First-principles data

According to rev-vdW-DF2//r2SCAN+rVV10, the reaction [C4H9S]* + HfCl4 → Cl* + [C4H9S]HfCl3 at a full inhibitor layer of butanethiol (bound by BuSH + OH* → C4H9S* + H2O; 3.8 per nm²), less one molecule per cell, on (1̄11) facet of monoclinic HfO₂ bearing 2.3 terminal and 2.3 bridging hydroxyl (OH) groups per square nanometer (lateral cell area: 1.31 nm²) (remark: not checked against measurements) has an E(separated products) − E(separated reactants) of 0.53 eV.

According to r2SCAN+rVV10, the reaction Mo(PhEt)2 → Mo(PhEt)* + PhEt (Mo(PhEt)2 = bis(ethylbenzene)molybdenum) on a-SiO₂ surface covered with fluorine at 4.1 atoms/nm² (lateral cell area: 1.45 nm²) (remark: one patch of a glass that a learned potential made; the slab has a lower form) has a dTS(Mo–F) of the bond formed in the reaction of 3.36 angstrom, a Mo-C interatomic distance at the TS geometry (min. of 6 bonds broken in the reaction) of 2.17 angstrom, a longest molybdenum–carbon distance in the transition state among the 6 such bonds broken in the reaction of 3.11 angstrom and a lower bound on the saddle-point imaginary frequency of 134 cm⁻¹.

According to rev-vdW-DF2//r2SCAN+rVV10, the reaction Ru(EtCp)2 → Ru(EtCp)* + EtCp* (Ru(EtCp)2 = bis(ethylcyclopentadienyl)ruthenium) at a full inhibitor layer of 1,3-diisopropylimidazol-2-ylidene (bound by IiPr → IiPr*; 1.3 per nm²), less one molecule per cell, on bare Cu(111) (1.48 nm² cell) (remark: not checked against measurements) has an apparent barrier (transition state vs. separated reactants) of 1.26 eV, an ETS − EIS, with the adsorbed state as initial state (IS) of 2.28 eV and an energy change of reaction from isolated reactants to adsorbed products of -0.21 eV.

According to transition-state theory on rev-vdW-DF2//r2SCAN+rVV10, the reaction RuCpEt(CO)2 → Ru(C5H5)Et(CO)* + CO* (RuCpEt(CO)2 = dicarbonyl(cyclopentadienyl)(ethyl)ruthenium) at a full inhibitor layer of acetylacetone (enol) (bound by Hacac → C5H7O2* + ½ H2; 3.4 per nm²) on clean (100) surface of TiN (1.78 nm² supercell, gas pressure 10 Pa) (remark: not checked against measurements; from a constrained structure, not a true saddle; its electronic state is in doubt; with estimated vibrations) has an Arrhenius activation energy Ea with the adsorbed state as initial state, T = 250 °C of 4.24 eV and a common logarithm of the forward reaction rate coefficient (per second, from the adsorbed state) at 250 °C of -28.8.

According to optB88-vdW//r2SCAN+rVV10, the reaction [C2H3O2]* + CoCp(CO)2 → [C2H3O2]Co(C5H5)(CO)* + CO (CoCp(CO)2 = dicarbonyl(cyclopentadienyl)cobalt) at a full inhibitor layer of acetic acid (bound by AcOH → C2H3O2* + ½ H2; 7.6 per nm²) on bare Ru(0001) (1.57 nm² cell) (remark: not checked against measurements) has an energy change of reaction from isolated reactants to adsorbed products of 1.46 eV and an E(separated products) − E(separated reactants) of 1.63 eV.